Computed values

Calculations on Ag3PO4 (space group P-3m1) with PET-OMAD-S (machine-learned potential) yield a wavenumber of the lowest-lying optical phonon at the Brillouin zone centre (negative if imaginary) of 48.00 cm^-1.
Calculations on LuMoO4Br (space group P-1) (+1.6% uniaxial strain along [001]) with r²SCAN yield a wavenumber of the lowest-lying optical phonon at the Brillouin zone centre (negative if imaginary) of 52.93 cm^-1.
With Stillinger-Weber (force field), we obtain for Hg2Zn4SeTe5 (space group #156) a wavenumber of the lowest-lying optical phonon at the Brillouin zone centre (negative if imaginary) of 22.59 cm^-1.
Calculations on InS (space group #42) with PBEsol+D3(BJ) yield a wavenumber of the lowest-lying optical phonon at the Brillouin zone centre (negative if imaginary) of 37.76 cm^-1.
Calculations on RbCeS2 (space group R-3m) (+2.4% uniaxial strain along [1-100], other dimensions held) with PBEsol yield a wavenumber of the lowest-lying optical phonon at the Brillouin zone centre (negative if imaginary) of 65.92 cm^-1.
With r²SCAN, we obtain for Rb2TiCl2I4 (space group #12) a wavenumber of the lowest-lying optical phonon at the Brillouin zone centre (negative if imaginary) of 15.54 cm^-1.
Calculations on WRu2Zn (space group #225) (P = 7.5 GPa) with PBEsol yield a wavenumber of the lowest-lying optical phonon at the Brillouin zone centre (negative if imaginary) of 149.2 cm^-1.
Calculations on Y6In2GaP3 (space group #12) with r²SCAN yield a wavenumber of the lowest-lying optical phonon at the Brillouin zone centre (negative if imaginary) of 50.05 cm^-1.